Computed values

- amorphous InGaZnO4 generated with a cooling rate of 3 K/ps, O atom (bonded to 2 Ga and 1 Zn; 2.30 Å from the defect) at an O vacancy holding one H (charge +1; as H on metal; the missing O was bonded to 2 Ga and 1 Zn; nearest metals Ga at 1.7 Å, Zn at 1.8 Å, Ga at 2.1 Å, Zn at 3.6 Å and In at 3.6 Å): r2SCAN (remark: such values missed their lab check; a learned potential made the glass; includes a lasting rearrangement of the glass; the sign means little, as η is near 1) ¹⁷O quadrupole coupling C_Q (eQV_zz/h) 6.14 MHz, quadrupolar asymmetry parameter η_Q 0.91
- amorphous In-Ga-Zn oxide (In:Ga:Zn = 10:1:1), O atom (bonded to 2 In and 1 Ga; 3.85 Å from the defect) at interstitial H (charge -1; as a hydroxyl; nearest metals In at 2.4 Å, In at 2.5 Å, In at 2.6 Å, In at 2.9 Å and In at 3.1 Å): HSE06 on r2SCAN geometries (remark: such values missed their lab check; a learned potential made the glass; it may ionize in a larger cell; metals trap two of the electrons, and in HSE06 such forms are almost never as stable as charge +1) ¹⁷O quadrupole coupling C_Q (eQV_zz/h) 5.77 MHz
- a-In-Zn-O (cation ratio In:Zn = 1:1), O atom (bonded to 2 In and 2 Zn; 2.83 Å from the defect) at an O vacancy holding two H (charge +2; as one H on metal and a hydroxyl; the missing O was bonded to 2 In and 1 Zn; nearest metals Zn at 1.9 Å, In at 2.0 Å, In at 2.3 Å, In at 3.2 Å and In at 3.4 Å): HSE06 on r2SCAN geometries (remark: such values missed their lab check; a learned potential made the glass) ¹⁷O quadrupole coupling C_Q (eQV_zz/h) 3.13 MHz
- a-In-Zn-O (cation ratio In:Zn = 5:1), O atom (bonded to 3 In; to 4 In without the defect; 2.99 Å from the defect) at interstitial H (charge +1; as a hydroxyl; nearest metals In at 2.5 Å, In at 2.7 Å, In at 2.8 Å, In at 2.8 Å and In at 2.9 Å): LAK on r2SCAN geometries (remark: such values missed their lab check; a learned potential made the glass; the sign means little, as η is near 1) ¹⁷O quadrupole coupling C_Q (eQV_zz/h) 2.03 MHz
- amorphous Ga-Zn oxide (Ga:Zn = 2:1), O atom (bonded to 2 Ga and 1 Zn; 2.95 Å from the defect) at interstitial H (charge -1; as a hydroxyl; nearest metals Ga at 2.5 Å, Ga at 2.5 Å, Zn at 2.9 Å, Ga at 3.0 Å and Ga at 3.2 Å): LAK on r2SCAN geometries (remark: such values missed their lab check; a learned potential made the glass; metals trap two of the electrons, and in HSE06 such forms are almost never as stable as charge +1; includes a lasting rearrangement of the glass) ¹⁷O quadrupole coupling C_Q (eQV_zz/h) 4.18 MHz
- amorphous In2O3 (a-In2O3), O atom (bonded to 3 In; 3.62 Å from the defect) at an O vacancy (charge 0; the missing O was bonded to 3 In; nearest metals In at 1.7 Å, In at 2.1 Å, In at 2.3 Å, In at 3.3 Å and In at 4.0 Å): r2SCAN (remark: such values missed their lab check; a learned potential made the glass; the structure isn't a minimum in HSE06; it may ionize in a larger cell) ¹⁷O quadrupole coupling C_Q (eQV_zz/h) 4.07 MHz, quadrupolar asymmetry parameter η_Q 0.41
- a-In-Ga-O (cation ratio In:Ga = 1:2), O atom (bonded to 3 Ga at 1.84 to 1.96 Å) (the higher in coupling of 2 such), defect-free, quenched sample 2: r2SCAN (remark: such values missed their lab check; a learned potential made the glass) ¹⁷O quadrupole coupling C_Q (eQV_zz/h) 6.40 MHz, quadrupolar asymmetry parameter η_Q 0.45
- a-In-Zn-O (cation ratio In:Zn = 1:3), O atom (bonded to 1 In and 3 Zn; 2.84 Å from the defect) at an O vacancy holding two H (charge 0; as two H on metals; the missing O was bonded to 1 In and 3 Zn; nearest metals Zn at 1.9 Å, Zn at 2.1 Å, Zn at 2.2 Å, In at 2.3 Å and Zn at 3.0 Å): LAK on r2SCAN geometries (remark: such values missed their lab check; a learned potential made the glass) ¹⁷O quadrupole coupling C_Q (eQV_zz/h) -2.19 MHz
- a-InGaZnO (In:Ga:Zn = 2:1:1), O atom (bonded to 1 In and 2 Zn; 2.75 Å from the defect) at interstitial H (charge -1; as H on metal; nearest metals In at 1.8 Å, Zn at 2.0 Å, In at 2.8 Å, In at 2.9 Å and Ga at 2.9 Å): LAK on r2SCAN geometries (remark: such values missed their lab check; a learned potential made the glass; usually not the lowest form at this charge) ¹⁷O quadrupole coupling C_Q (eQV_zz/h) 2.86 MHz
- amorphous In-Ga-Zn oxide (In:Ga:Zn = 2:3:1), O atom (bonded to 2 In, 1 Ga and 1 Zn at 1.86 to 2.39 Å), defect-free, quenched sample 1: HSE06 on r2SCAN geometries (remark: such values missed their lab check; a learned potential made the glass; the sign means little, as η is near 1) ¹⁷O quadrupole coupling C_Q (eQV_zz/h) -2.81 MHz
- a-InGaZnO (In:Ga:Zn = 4:2:3), O atom (bonded to 2 In and 2 Zn; 3.07 Å from the defect) at interstitial H (charge -1; as H on metal; nearest metals In at 1.8 Å, In at 2.2 Å, Zn at 2.4 Å, In at 2.5 Å and In at 3.1 Å): r2SCAN (remark: such values missed their lab check; a learned potential made the glass; usually not the lowest form at this charge) ¹⁷O quadrupole coupling C_Q (eQV_zz/h) 3.08 MHz, quadrupolar asymmetry parameter η_Q 0.76